Calculated properties

Within r2SCAN+SOC, the (0 0 1) LaYBi surface (space group I4/mmm) (8.9 Å film) (remark: doubtful: it includes the strain energy of another functional's geometry) is found to have an E_surf of 0.76 J/m^2. Within PBEsol, Zn_Cd in Sr2CdO3 (space group Imm2) (1 in 5) is found to have a unit-cell edge length a of 3.590 angstrom, a cell parameter along the b axis of 14.62 angstrom, a unit cell dimension c of 3.600 angstrom, an average of the 6 shortest interatomic distances from the doping site of 2.431 angstrom and a change in average atomic volume of 1.488 %.